Q: What does HSE06 give for Cs2MnF5 in P4/mmm (+1.5% biaxial strain in the (001) plane) (remark: not the ground state)?
A: The theoretical energy band gap is 3.13 eV.

Q: What does r2SCAN give for Zn₅HgS₄Se₂ in P3m1, trigonal?
A: The directionally averaged hole effective mass (harmonic mean) is 0.460 m_e.

Task: estimate the LDA result for BaAu₂Si in P6₃/mmc, hexagonal.
Answer: electronic density of states near the Fermi level (within about 0.2 eV) 0.445 states/eV per atom

Task: estimate the PBEsol result for ZnB₂GeO₆ in R-3, rhombohedral (remark: doubtful).
Answer: directionally averaged hole effective mass (harmonic mean) 1.914 m_e

Q: What does MS-B86bl give for Ru₅Mo₃ in P4/mmm, tetragonal (on the lattice of W5Mo3)?
A: The theoretical energy band gap is 0.00 eV.

Task: estimate the PET-MAD-S 1.6 (machine-learned potential) result for MgBeSe₂ in P3m1, trigonal.
Answer: V/N 21.6 A^3/atom

Task: estimate the PBEsol result for Ti₃Pt₃Ge₂Si in Imm2, orthorhombic (+1.6% biaxial strain in the (001) plane).
Answer: V/N 17.3 A^3/atom

Task: estimate the WC result for SrNa2SiTe4 in I222.
Answer: E_form -0.82 eV per atom

Task: estimate the MACE-MPA-0 (machine-learned potential) result for L12 CrPt₃ in Pm-3m, cubic.
Answer: K_0 249 GPa

Q: What does mBEEF give for SnC₆Si in Amm2, orthorhombic (+1% uniaxial strain along [010]) (remark: doubtful: the k-mesh, or the interpolation on it, may be too coarse)?
A: The 589 nm reflectivity is 15.91 %, the n(589 nm) is 1.458 and the k at 589 nm is 0.946.

Task: estimate the r²SCAN+rVV10 result for PdPtSe₂O₆ in P-1, triclinic (-2% uniaxial strain along [001]).
Answer: directionally averaged hole effective mass (harmonic mean) 2.132 m_e

Task: estimate the rSCAN result for Rb₂VBr₅ in I4mm, tetragonal.
Answer: magnetic moment 0.25 μB/atom

Q: What does HSE06 give for B27 TiSi?
A: The V/N is 14.6 A^3/atom.

Task: estimate the TASK result for full-Heusler MnCo₂Ge (-1.6% biaxial strain in the (001) plane).
Answer: magnetic moment 1.29 μB/atom
In experiments on unstrained MnCo2Ge (Fm-3m), the saturation moment per atom is 1.28 μB.

Q: What does r2SCAN give for MgCd₂SSe₂ in Imm2, orthorhombic?
A: The average electron effective mass is 0.16 m_e.

Task: estimate the PBEsol result for Hf₂Ir₂CoNiAl₂ in P-4m2, tetragonal (-2% uniaxial strain along [100]).
Answer: V/N 14.5 A^3/atom